gas-phase reaction ZrBr(NMe2)3 → Zr(NMe2)3 + Br by a collision-limit estimate on CCSD(T)//PBE0-D3(BJ) (remark: not checked against measurements) -> log10 of an upper bound on the high-pressure rate constant in s⁻¹ at 200 °C -34.3, log10 of an upper bound on the high-pressure rate constant in s⁻¹ at 300 °C -25.4, log10 of an upper bound on the high-pressure rate constant in s⁻¹ at 400 °C -19.1
gas-phase reaction ZnH(OtBu) → Zn(OtBu) + H by a collision-limit estimate on CCSD(T)//PBE0-D3(BJ) (remark: not checked against measurements) -> log10 of an upper bound on the high-pressure rate constant in s⁻¹ at 200 °C -21.7, log10 of an upper bound on the high-pressure rate constant in s⁻¹ at 300 °C -15.0, log10 of an upper bound on the high-pressure rate constant in s⁻¹ at 400 °C -10.3
gas-phase reaction ZrCl3(OSiH3) → ZrCl3 + OSiH3 by a collision-limit estimate on r²SCAN-D4//PBE0-D3(BJ) (remark: not checked against measurements) -> log10 of an upper bound on the high-pressure rate constant in s⁻¹ at 200 °C -40.5, log10 of an upper bound on the high-pressure rate constant in s⁻¹ at 300 °C -30.1, log10 of an upper bound on the high-pressure rate constant in s⁻¹ at 400 °C -22.9
gas-phase reaction Co(tfac)3 → Co(tfac)2 + tfac, tfac: trifluoroacetylacetonato by a collision-limit estimate on r²SCAN-D4//PBE0-D3(BJ) (remark: not checked against measurements; the functionals disagree widely) -> log10 of an upper bound on the high-pressure rate constant in s⁻¹ at 200 °C -5.3, log10 of an upper bound on the high-pressure rate constant in s⁻¹ at 300 °C -0.3, log10 of an upper bound on the high-pressure rate constant in s⁻¹ at 400 °C 3.2
gas-phase reaction AsMe2(SiH3) → AsMe2 + SiH3 by a collision-limit estimate on ωB97M(2)//PBE0-D3(BJ) (remark: not checked against measurements) -> log10 of an upper bound on the high-pressure rate constant in s⁻¹ at 200 °C -11.5, log10 of an upper bound on the high-pressure rate constant in s⁻¹ at 300 °C -6.4, log10 of an upper bound on the high-pressure rate constant in s⁻¹ at 400 °C -2.8
gas-phase reaction MoCpMe(CO)3 → MoCp(CO)3 + Me by a collision-limit estimate on ωB97M(2)//PBE0-D3(BJ) (remark: not checked against measurements) -> log10 of an upper bound on the high-pressure rate constant in s⁻¹ at 200 °C -3.7, log10 of an upper bound on the high-pressure rate constant in s⁻¹ at 300 °C 0.2, log10 of an upper bound on the high-pressure rate constant in s⁻¹ at 400 °C 2.9
gas-phase reaction ZnCl(NiPr2) → ZnCl + NiPr2 by a collision-limit estimate on r²SCAN-D4//PBE0-D3(BJ) (remark: not checked against measurements) -> log10 of an upper bound on the high-pressure rate constant in s⁻¹ at 200 °C -11.8, log10 of an upper bound on the high-pressure rate constant in s⁻¹ at 300 °C -6.5, log10 of an upper bound on the high-pressure rate constant in s⁻¹ at 400 °C -2.8
gas-phase reaction AlCl3(NCMe) → AlCl3 + MeCN, NCMe: acetonitrile by a collision-limit estimate on PBE0-D3(BJ) (remark: not checked against measurements) -> log10 of an upper bound on the high-pressure rate constant in s⁻¹ at 200 °C 4.1, log10 of an upper bound on the high-pressure rate constant in s⁻¹ at 300 °C 6.4, log10 of an upper bound on the high-pressure rate constant in s⁻¹ at 400 °C 8.1
gas-phase reaction YCl3(NCMe) → YCl3 + MeCN, NCMe: acetonitrile by a collision-limit estimate on CCSD(T)//PBE0-D3(BJ) (remark: not checked against measurements) -> log10 of an upper bound on the high-pressure rate constant in s⁻¹ at 200 °C 2.2, log10 of an upper bound on the high-pressure rate constant in s⁻¹ at 300 °C 4.7, log10 of an upper bound on the high-pressure rate constant in s⁻¹ at 400 °C 6.5
gas-phase reaction [In(OH)]2 → 2 In(OH) by a collision-limit estimate on ωB97M(2)//PBE0-D3(BJ) (remark: not checked against measurements) -> log10 of an upper bound on the high-pressure rate constant in s⁻¹ at 200 °C 1.0, log10 of an upper bound on the high-pressure rate constant in s⁻¹ at 300 °C 3.9, log10 of an upper bound on the high-pressure rate constant in s⁻¹ at 400 °C 6.0
gas-phase reaction HfF4(NCMe) → HfF4 + MeCN, NCMe: acetonitrile by a collision-limit estimate on ωB97M-V//PBE0-D3(BJ) (remark: not checked against measurements) -> log10 of an upper bound on the high-pressure rate constant in s⁻¹ at 200 °C 8.4, log10 of an upper bound on the high-pressure rate constant in s⁻¹ at 300 °C 9.9, log10 of an upper bound on the high-pressure rate constant in s⁻¹ at 400 °C 11.0
gas-phase reaction BH2Br → BH2 + Br by a collision-limit estimate on ωB97M(2)//PBE0-D3(BJ) (remark: not checked against measurements) -> log10 of an upper bound on the high-pressure rate constant in s⁻¹ at 200 °C -32.8, log10 of an upper bound on the high-pressure rate constant in s⁻¹ at 300 °C -24.2, log10 of an upper bound on the high-pressure rate constant in s⁻¹ at 400 °C -18.1